First-principles data

crystal, functional, remark, result
CH₃O(ads) → CH₃(ads) + O(ads) on the Mo(321) surface, harmonic transition-state theory on rev-vdW-DF2, this method missed its lab check on barriers, "base-10 logarithm of the forward reaction rate constant in s⁻¹ at 200 °C 0.2; base-10 logarithm of the forward reaction rate constant in s⁻¹ at 300 °C 2.5; base-10 logarithm of the forward reaction rate constant in s⁻¹ at 400 °C 4.1; log₁₀(k_−1/s⁻¹), reverse step, per site with θ = 1 for each reacting adsorbate, T = 300 °C -10.1"
CH₃NH₂(ads) → CH₂NH₂(ads) + H(ads) on the Ru(101̄1) surface, harmonic transition-state theory on optB88-vdW//rev-vdW-DF2, the same calculation in rev-vdW-DF2 missed its lab check on barriers, "base-10 logarithm of the forward reaction rate constant in s⁻¹ at 200 °C 6.4; base-10 logarithm of the forward reaction rate constant in s⁻¹ at 300 °C 7.4; base-10 logarithm of the forward reaction rate constant in s⁻¹ at 400 °C 8.1; log₁₀(k_−1/s⁻¹), reverse step, per site with θ = 1 for each reacting adsorbate, T = 300 °C 5.1; log10 of the fraction of gas-phase collisions with the surface that lead to reaction at 300 °C 0.0"
the reaction Al(CH3)Cl2* → AlCl2* + CH3* on Rh(211), harmonic transition-state theory on rev-vdW-DF2, this method missed its lab check on barriers, "base-10 logarithm of the forward reaction rate constant in s⁻¹ at 200 °C 12.2; base-10 logarithm of the forward reaction rate constant in s⁻¹ at 300 °C 12.3; base-10 logarithm of the forward reaction rate constant in s⁻¹ at 400 °C 12.3; log₁₀(k_−1/s⁻¹), reverse step, per site with θ = 1 for each reacting adsorbate, T = 300 °C 7.4; log10 of the fraction of gas-phase collisions with the surface that lead to reaction at 300 °C 0.0"
the reaction IrO(EtCp)* → IrO* + (EtCp)* on Ir(211), harmonic transition-state theory on rev-vdW-DF2, "this method missed its lab check on barriers; no saddle, as the path falls straight to the products", "base-10 logarithm of the forward reaction rate constant in s⁻¹ at 200 °C 12.2; base-10 logarithm of the forward reaction rate constant in s⁻¹ at 300 °C 12.3; base-10 logarithm of the forward reaction rate constant in s⁻¹ at 400 °C 12.3; log₁₀(k_−1/s⁻¹), reverse step, per site with θ = 1 for each reacting adsorbate, T = 300 °C 3.1"